First-principles data

| Crystal | System | Method | Remark | Decadic logarithm of the rate per available site in 1/s, from the gas phase over the barrier, at 1 Torr and 800 °C | Decadic logarithm of the rate per available site in 1/s, from the gas phase over the barrier, at 1 Torr and 1000 °C |
|---|---|---|---|---|---|
| otherwise H-terminated Si(001)-(2×1) with rebonded SB steps | reaction H2O(g) → OH* + H* (dissociative adsorption) at the two atoms of the upper terrace's last dimer (bare Si and bare Si), 4.73 nm² cell | transition-state theory on r2SCAN+rVV10 | this method missed its lab check on barriers | 4.7 | 4.4 |